Calculated properties

r2SCAN+rVV10 gives the band of the Si-F stretch of F bonded to Si (mixed with the motion of the slab's own bonds; 4 modes per cell) on amorphous SiO2 with 4.1 F per nm² (1.5 nm² cell) (remark: not checked against measurements; one small patch, and a learned potential made the glass) an infrared intensity (per cell, field normal to the surface) of 150 km/mol.
r2SCAN with spin–orbit coupling gives Ca7Tl3N2 (space group Cmmm) (r2SCAN structure, axes c < a < b) a ballistic conductance per area (across the (111) plane) of 0.336 ×10¹⁵ S/m².
HSE06 on r2SCAN geometries predicts that an O atom (bonded to 1 In and 2 Zn; to 1 In, 2 Ga and 1 Zn without the defect; 2.81 Å from the defect) at an O vacancy (charge 0; the missing O was bonded to 2 In and 2 Zn; nearest metals In at 2.1 Å, In at 2.1 Å, Zn at 2.5 Å, Zn at 2.6 Å and Ga at 3.7 Å) in a-InGaZnO₄ (low density, 5.24 g/cc) (remark: such values missed their lab check; a learned potential made the glass; includes a lasting rearrangement of the glass) has a quadrupole coupling C_Q of ¹⁷O of 4.45 MHz.
rev-vdW-DF2 predicts that SiCl₂OH/RuSi(110) (CsCl-type, Ru/Si-terminated) (remark: this method missed its lab check) has a formation energy (against H2O(g), SiH4(g), HCl(g) and H2(g)) of -3.92 eV.
r2SCAN with spin–orbit coupling + Boltzmann transport with a constant mean free path predicts that Ga₂Ta₃ (space group P4/mbm) (r²SCAN geometry) (remark: not checked against measurements) has a transverse orbital magnetoresistance Δρ/ρ (averaged over three axes, with field times mean free path at 100 T nm) of 1.0 %, a transverse orbital magnetoresistance Δρ/ρ (averaged over three axes, with field times mean free path at 1000 T nm) of 36 %, a longitudinal orbital magnetoresistance Δρ/ρ (averaged over three axes, with field times mean free path at 100 T nm) of 0.24 % and a longitudinal orbital magnetoresistance Δρ/ρ (averaged over three axes, with field times mean free path at 1000 T nm) of 5.4 %.
HSE06 on r2SCAN geometries gives a Zn atom (neighbours O at 2.02, 2.08, 2.19 and 2.40 Å; H at 1.58 Å; nearest metal Zn at 2.81 Å; 1.58 Å from the defect) at interstitial H (charge -1; as H on metal; nearest metals Zn at 1.6 Å, Ga at 2.2 Å, Zn at 2.7 Å, Ga at 2.9 Å and In at 3.0 Å) in amorphous In-Ga-Zn oxide (In:Ga:Zn = 1:3:2) (remark: such values missed their lab check; a learned potential made the glass; usually not the lowest form at this charge) a quadrupole coupling C_Q of ⁶⁷Zn of -36.2 MHz and a field-gradient asymmetry η of 0.79.
ωB97M-V/SMD//B3LYP-D4 with no outer waters gives the aqueous conversion of [Ni(C4H13N3)(H2O)3]²⁺ (octahedral, triplet, ligand bound by 3 amine N) to [Ni(C4H13N3)(H2O)]²⁺ (square planar, singlet, ligand bound by 3 amine N) (balanced by liquid water; ligand, in any protonation state: diethylenetriamine) (remark: not checked against measurements) a standard Gibbs energy change at 25 °C of 54.3 kJ/mol.
HSE06 + transition-state theory with a kT/h prefactor gives V_N near the SiO₂/GaN(11̄00) interface (0.5 Å into the GaN from interface 1, total charge +2, reaction: H in the N vacancy → the vacancy + H on a nearby anion) (remark: one path at one site in one model; not checked against measurements) a log10 of the zero-point-corrected forward rate per second (at 125 °C) of -16.8, a log10 of the zero-point-corrected forward rate per second (at 400 °C) of -4.4, a log10 of the zero-point-corrected reverse rate per second (at 125 °C) of -23.8 and a log10 of the zero-point-corrected reverse rate per second (at 400 °C) of -8.6.
harmonic transition-state theory on r2SCAN+rVV10//rev-vdW-DF2 gives surface decomposition of SiHCl₃* to SiCl₃* + H* on the Si termination of tetragonal-phase WSi₂(112) (remark: the same calculation in rev-vdW-DF2 missed its lab check on barriers) a log10 of the forward rate constant in s⁻¹ (200 °C) of 7.0, a log10 of the forward rate constant in s⁻¹ (300 °C) of 7.8, a log10 of the forward rate constant in s⁻¹ (400 °C) of 8.5, a log10 of the backward rate constant in s⁻¹ (300 °C, per site at unit coverages) of -4.6 and a log10 of the reaction probability per collision from the gas (300 °C) of -4.8.
harmonic transition-state theory on optB88-vdW//rev-vdW-DF2 gives *RuO(C₆H₆) → *Ru(C₆H₆) + *O over Ru(101̄5) (remark: the same calculation in rev-vdW-DF2 missed its lab check on barriers; the barrier may be too low, as DFT didn't follow the whole path) a log10 of the backward rate constant in s⁻¹ (300 °C, per site at unit coverages) of 5.5.
r2SCAN meta-GGA predicts that a free-standing 2.96 nm thick (110) film of Al (space group Fm-3m) (21 atomic layers) (remark: this method missed its lab check on elements' work functions) has a work function of 4.09 eV.
r2SCAN-D4//ωB97X-D3(BJ) gives the gas-phase reaction MoO2Br2 + Si(OH)(OSiH3)3 → MoO2(OH)Br + SiBr(OSiH3)3 (second reactant: a molecular model of a lone silanol; surface modeled: silica) (remark: not checked against measurements) a reaction enthalpy at 298 K of 45.6 kJ/mol.
scalar-relativistic r2SCAN gives an isolated neutral Al–Se atom pair (lowest state found, repulsive part of V(R), classical collision of moving Al with stationary Se, lab-frame projectile energy) (remark: not checked against measurements) a nuclear stopping cross section (at 134 eV) of 169 eV Å² and a nuclear stopping cross section (at 402 eV) of 288 eV Å².
HSE06 on r2SCAN geometries gives an In atom (bonded to 6 O at 2.11 to 2.31 Å) in amorphous 10:1:1 indium-gallium-zinc oxide (defect-free quenched configuration #1) (remark: such values missed their lab check, which had only other elements; a learned potential made the glass; the sign means little, as η is near 1) a quadrupole coupling C_Q of ¹¹⁵In of -129 MHz.
r2SCAN meta-GGA predicts that an In atom (bonded to 5 O; 2.16 Å from the defect) at an O vacancy (charge 0; the missing O was bonded to 2 In and 2 Zn; nearest metals Zn at 1.7 Å, In at 2.2 Å, In at 2.6 Å, Zn at 3.0 Å and Ga at 3.1 Å) in amorphous In-Ga-Zn oxide (In:Ga:Zn = 1:1:2) (remark: such values missed their lab check, which had only other elements; a learned potential made the glass) has a quadrupole coupling C_Q of ¹¹⁵In of -177 MHz and a field-gradient asymmetry η of 0.27.
HSE06 on r2SCAN geometries predicts that an O atom (bonded to 3 In; to 3 In and 1 Ga without the defect; 3.08 Å from the defect) at an O vacancy (charge +2; the missing O was bonded to 3 In and 1 Zn; nearest metals In at 2.3 Å, In at 2.7 Å, Zn at 2.7 Å, In at 2.8 Å and In at 3.4 Å) in amorphous 5:1:3 indium-gallium-zinc oxide (remark: such values missed their lab check; a learned potential made the glass; includes a lasting rearrangement of the glass) has a quadrupole coupling C_Q of ¹⁷O of 4.83 MHz.